Simulation summary

Within r2SCAN+SOC, MoRu in P-6m2 is found to have a calculated bandgap energy of 0.0 eV. When Mo0.5Ru0.5 (alloy) is measured, the band gap is 0 eV (a metal, no gap).

In4PAs3 in No. 35 (+3.6% equibiaxial strain in (100)) was studied in HSEsol (remark: doubtful: the step to a band edge, which was taken from another method's bands, may not hold here), where its calculated bandgap energy equals 0.0 eV.

Within HSE06@PBE, 1T-HfS2 in No. 164 (applied [1-100]–[0001] shear of +1.5%) is found to have a calculated bandgap energy of 1.7 eV. In experiments on unstrained HfS2 (P-3m1), the band gap is 1.96 eV (indirect).

Within revPBE, K2Se in No. 225 (cell parameters taken from K2Te) is found to have a calculated bandgap energy of 1.9 eV.